r2SCAN+rVV10 predicts that hexagonal boron nitride (0001)/SrMg2Bi2(10-11) has an interfacial work of separation of 0.297 J/m2, a minimum distance across the interface d_min of 2.92 Å and an interfacial dipole shift of -0.731 eV.